First-principles data

CaAgGa3 (space group Fmm2); r²SCAN; calculated electronic band gap: 0.00 eV
Sc4NS(010) (space group C2/m), 10.0 Å film; HSE (remark: doubtful: it includes the strain energy of another functional's geometry); surface energy γ: 1.52 J/m²